Computed values

tetragonal S3Te2Zn5 (No. 139) by DFT-LDA -> calculated band gap 0.00 eV
cubic CuLiS8Ti4 (No. 216) by GGA-PBEsol (remark: doubtful) -> density of states within about 0.4 eV of the Fermi level 0.488 states/eV per atom